Computed values

The (410) surface of Rb6MgCl8 (space group Fm-3m) was studied in r2SCAN, where its specific surface energy equals 0.16 J m-2.
Within r2SCAN, the (112̄3) surface plane of Cr1 Mn3 Se6 (space group R3̄, #148) is found to have a specific surface energy of 0.39 J m-2.
The (111) surface of Sr2La2Cr3MoO12 (space group C2/m) was studied in r2SCAN, where its specific surface energy equals 1.43 J m-2.
The (101) surface plane of La3 O7 Sb1 (space group Cmcm, #63) was studied in r2SCAN (remark: may be polar), where its specific surface energy equals 1.28 J m-2.
Within r²SCAN+rVV10, the (101̄4) surface plane of ordered PbSe₀.₅S₀.₅ (space group R3̄m, #166) is found to have a specific surface energy of 0.38 J m-2.
Within r2SCAN, the (001) surface plane of Cl4 Mg1 Sr1 (space group I4₁/a, #88) is found to have a specific surface energy of 0.26 J m-2.
The (100) surface plane of La2 Sr1 Te4 (space group I4̄2d, #122) was studied in r2SCAN, where its specific surface energy equals 0.50 J m-2.
Within r2SCAN, the (110) surface plane of Ni3 Rh1 Zn4 (space group Pmmm, #47) (without spin polarization) is found to have a specific surface energy of 2.01 J m-2.
Within r²SCAN+rVV10, the (110) surface of BaZn3Al2 (space group Cmcm) is found to have a specific surface energy of 0.85 J m-2.
The (001) surface plane of Cd1 Cu2 Ge1 S1 Te3 (space group Cm, #8) was studied in r2SCAN, where its specific surface energy equals 0.32 J m-2.
Within r2SCAN, the (001) surface of Ba2Ti3O8 (space group P4bm) is found to have a specific surface energy of 0.83 J m-2.
The (211) surface plane of Rb₂AlF₅ (rubidium pentafluoroaluminate) (space group P4/mmm, #123) was studied in r2SCAN, where its specific surface energy equals 0.36 J m-2.
Within r2SCAN, the (112̄0) surface plane of Ga1 O6 Tl1 Zn3 (space group R3m, #160) is found to have a specific surface energy of 0.94 J m-2.
The (112̄0) surface plane of Al2 Te6 Zn3 (space group R3, #146) was studied in r2SCAN, where its specific surface energy equals 0.37 J m-2.
Within r2SCAN, the (110) surface plane of Ca3 F2 Sn1 (space group Pnma, #62) is found to have a specific surface energy of 0.65 J m-2.
The (110) surface plane of Ag2 Hf1 In1 (space group Fm3̄m, #225) was studied in r2SCAN, where its specific surface energy equals 1.22 J m-2.
The (013) surface plane of Nb1 Pt2 (space group Immm, #71) was studied in PBEsol, where its specific surface energy equals 2.45 J m-2.
The (001) surface plane of Si6 Ti1 W2 (space group C222, #21) was studied in r2SCAN, where its specific surface energy equals 2.12 J m-2.
The (102) surface of MgHgZn2O4 (space group I-42m) was studied in r2SCAN, where its specific surface energy equals 0.95 J m-2.
Within r2SCAN, the (010) surface plane of Cu1 O2 Pt1 (space group Pmna, #53) is found to have a specific surface energy of 1.45 J m-2.
Within r²SCAN+rVV10, the (401̄) surface plane of Cl3 O1 Tb2 (space group C2/m, #12) is found to have a specific surface energy of 0.29 J m-2.
The (110) surface plane of Au1 Ga1 Se2 (space group Cc, #9) was studied in r²SCAN+rVV10, where its specific surface energy equals 0.52 J m-2.
Within r2SCAN, the (0001) surface plane of Co7 Ir1 (space group P6̄m2, #187) is found to have a specific surface energy of 2.17 J m-2.
Within r2SCAN, the (111) surface plane of Ba1 Mg2 N4 U1 (space group Fmm2, #42) (remark: may be polar) is found to have a specific surface energy of 0.60 J m-2.
Within r2SCAN, the (101) surface plane of Ag2 Cd1 Si1 Te4 (space group I4̄2m, #121) is found to have a specific surface energy of 0.31 J m-2.
Within r2SCAN, the (210) surface plane of Be1 Cd3 Te4 (space group P4̄3m, #215) is found to have a specific surface energy of 0.35 J m-2.
The (311) surface of MgAg2 (space group Cmcm) was studied in r2SCAN, where its specific surface energy equals 0.97 J m-2.
The (310) surface of Dy3Cu3Sb4 (space group I-43d) was studied in r2SCAN, where its specific surface energy equals 1.10 J m-2.
Within r2SCAN, the (101̄2) surface plane of Mg2 O8 Ti3 (space group P6₃mc, #186) is found to have a specific surface energy of 1.21 J m-2.
Within r²SCAN+rVV10, the (100) surface of Hg2InBi5 (space group Cm) is found to have a specific surface energy of 0.45 J m-2.
The (401) surface of As2TeSe2 (space group C2/m) was studied in r2SCAN, where its specific surface energy equals 0.08 J m-2.
The (011) surface plane of C1 Ge1 Hf3 (space group Cmcm, #63) was studied in r2SCAN, where its specific surface energy equals 2.12 J m-2.